Simulation summary

formula; space group; system; method; remark; result
Zr5Ru3; #123; -2.25% uniaxial strain along [110]; DFT-LDA; -; volume 17.6 Å³/atom
ZrGaAl2; #139; at 15 GPa; HSE06 hybrid DFT; without LO-TO splitting; top optical phonon 356 cm-1
Pb2CdSe3; #164; -; DFT (PBEsol); -; mean electron mass 0.22 m_e
Rb2LiSbCl6; Fm-3m; -; G0W0+BSE; -; "binding energy of the lowest direct exciton 0.686 eV; energy of the lowest bright exciton 4.581 eV; refractive index at 589 nm with excitons 1.929"
W3Rh2Pt; P3m1; -; DFT-LDA; -; energy of formation -0.01 eV/atom
BiAlF6; #148; -; DFT (PBEsol); -; calculated band gap 5.49 eV
Cs4SiGeS6; #8; -; TASK; doubtful; mean electron mass 3.20 m_e
RuNi3Si8; #221; +2.4% biaxial strain in the (001) plane; MS-B86bl; -; calculated band gap 0.00 eV
CaMnSi2O6; #148; -3% uniaxial strain along [11-20]; r2SCAN+rVV10; -; net moment 0.50 μB/atom
Ba2Lu2O5; #123; -; mTASK; -; mean electron mass 0.69 m_e
Ga2AlAsSb2; I-4m2; -3% uniaxial strain along [110]; DFT-LDA; -; calculated band gap 0.00 eV
Ba2MgIn3; #8; -0.75% biaxial strain in the (001) plane; HSE06 hybrid DFT; -; volume 32.8 Å³/atom
Sr2Ir2ZnCd3; Pm; -; r2SCAN meta-GGA; -; "density 8.126 g/cm³; mean distance to the nearest neighbour 2.785 Å; lattice constant a 6.070 Å; lattice constant b 4.538 Å; lattice constant c 7.584 Å; β of the conventional cell 109.7 °"
Pb4CdSTe4; R-3m; +3% uniaxial strain along [1-100], other dimensions held; DFT (PBEsol); -; "energy relative to the unstrained cell 5.921 meV/atom; uniaxial stress, positive in tension 1.966 GPa"
Y2PdN2; #139; -; MACE-MPA-0 (machine-learned potential); -; bulk modulus 128 GPa
AsCrF6; R-3; -; r2SCAN+rVV10; -; "hole mass (harmonic mean over directions) 3.188 m_e; largest spin moment on one atom 2.551 μB"